Crystal; Symmetry; Case; Functional; Result
MgHg2S2Se; #156; (11-20) slab, 8.5 Å thick layer; PBE; "mean nearest-neighbor separation 2.491 Å; z_max − z_min of the slab's atomic positions 6.829 Å; shortest nearest-neighbor distance 2.410 Å"
CoNi3B2; #42; (1 1 0) slab, 3.6 Å thick layer; PBEsol; "mean nearest-neighbor separation 1.938 Å; z_max − z_min of the slab's atomic positions 2.565 Å; shortest nearest-neighbor distance 1.863 Å"
TiPBr; #156; free-standing 2D crystal, 5-layer stack; r²SCAN+D3(BJ); "mean nearest-neighbor separation 2.491 Å; distance between the outermost atomic planes 27.38 Å; mean interlayer spacing ⟨d⟩ 6.091 Å"
TiNiSi2; #31; (1 0 0) slab, 7.6 Å thick layer; PBE; "mean nearest-neighbor separation 2.403 Å; z_max − z_min of the slab's atomic positions 5.987 Å; shortest nearest-neighbor distance 2.315 Å"
rock-salt ScN; #225; (0 0 1) slab, 20.3 Å thick layer; PBE; "mean nearest-neighbor separation 2.226 Å; z_max − z_min of the slab's atomic positions 17.94 Å; shortest nearest-neighbor distance 2.180 Å"
HfSeTe; P3m1; sheet, 1 layer; PBE+D3(BJ); "mean nearest-neighbor separation 2.741 Å; distance between the outermost atomic planes 3.364 Å; unit cell dimension a 3.823 Å"
HfZrC2; P4/mmm; (110) surface, 9.3 Å film; PBEsol; "mean nearest-neighbor separation 2.269 Å; z_max − z_min of the slab's atomic positions 6.981 Å; shortest nearest-neighbor distance 2.204 Å"
C49 TiSi2; -; (1 0 0) slab, 5.3 Å thick layer; PBE; "mean nearest-neighbor separation 2.502 Å; z_max − z_min of the slab's atomic positions 3.910 Å; shortest nearest-neighbor distance 2.405 Å"